First-principles data

At the r²SCAN+rVV10 level, a surface Zn atom (bonded to 3 O, and to Zn of the adsorbate; 1.4 Å below the adsorbate-free surface's top heavy atom) beside intact adsorbed ZnEt2 on hydroxylated wurtzite ZnO(0001), with 5.6 bridging OH per nm² (coverage 0.92 per nm²) (remark: the slab has an unscreened polarization field; at best metastable, as a reacted form is lower; a bond of the surface opens) shows a minimum Zn–O bond length of 1.92 Å, a distance from Zn to its farthest bonded O neighbor of 1.98 Å and a Zn–Zn_ads bond length of 2.63 Å.
At the r²SCAN+rVV10 level, a surface Zn atom (bonded to 4 O; 2.6 Å below the adsorbate-free surface's top heavy atom) beside the adsorbed product of the step O-GaEt2* + H2O → O-GaEt(OH)* + C2H6 (earlier: GaEt3 binds at O-H and loses Et as C2H6) on amorphous InGaZnO4 with 6.9 OH groups/nm² (coverage = 0.86/nm2) (remark: one small patch, and a learned potential made the glass; the surface is metastable, as it has a lower form; the product may have lower forms) shows a minimum Zn–O bond length of 1.90 Å and a distance from Zn to its farthest bonded O neighbor of 2.01 Å.